We ran DFT-r2SCAN on the TiGe2/ZnS (110) interface and found that its interface energy is 0.518 J/m².
When Be2NiV2Si [Cmcm, #63] is calculated with DFT-r2SCAN, the bulk modulus is 169 GPa.
When the junction between Al0.0625Ga0.9375As0.5625Sb0.4375 and In0.4375Al0.1875Ga0.375As, strained to InP (001) is calculated with HSE06 with spin–orbit coupling, the electron barrier from the first layer into the second is -0.266 eV, the hole barrier from the first layer into the second is 0.420 eV, the calculated first layer's gap is 0.764 eV and the calculated second layer's gap is 0.918 eV.
We ran DFT-r2SCAN on Ca3MgHf3ZrO12 [P41] and found that its volume is 12 Å³/atom.
When the trigonal GeO2 (10-10)/γ-Bi2MoO6 (120) heterojunction is calculated with r2SCAN+rVV10 with HSE06 band edges, the valence offset (film less substrate) is -1.02 eV and the conduction offset (film less substrate) is 1.37 eV.
We ran r2SCAN+rVV10 with HSE06 band edges on the cubic SrF2 (110)/tetragonal Pb2ZrTiO6 (100) [perovskite (110)] heterojunction and found that its valence offset (film less substrate) is -4.38 eV.
We ran r2SCAN+rVV10 on rock-salt MgO (100)/tetragonal Sr2TiO4 (001) and found that its work of separation is 0.572 J/m², its shortest distance across is 2.32 Å and its interface dipole is 0.962 eV.
We ran r2SCAN+rVV10 with HSE06 band edges on the hexagonal CdSe (0001)B/rhombohedral Bi2Te2Se (0001) heterojunction, lattice match 2 and found that its valence offset (film less substrate) is 0.216 eV and its conduction offset (film less substrate) is 1.38 eV.
When the junction between Ga0.375In0.625As and Al0.9375In0.0625As, strained to In0.125Al0.875As (001) is calculated with HSE06 with spin–orbit coupling, the electron barrier from the first layer into the second is 0.696 eV, the hole barrier from the first layer into the second is 0.656 eV, the calculated first layer's gap is 0.583 eV and the calculated second layer's gap is 1.93 eV.
We ran r2SCAN+rVV10 on hexagonal Ti2AlC (0001)/trirutile ZnSb2O6 (101) and found that its shortest distance across is 1.91 Å and its interface dipole is -0.869 eV.
When Cr(110) on HfO2(001) (tetragonal zirconia structure) is calculated with r2SCAN+rVV10 with HSE06 band edges, the electron barrier is 1.76 eV.
When cubic CaF2 (111)/hexagonal GaN (0001)B, lattice match 2 is calculated with r2SCAN+rVV10, the work of separation is 1.00 J/m², the shortest distance across is 2.15 Å and the interface dipole is -1.72 eV.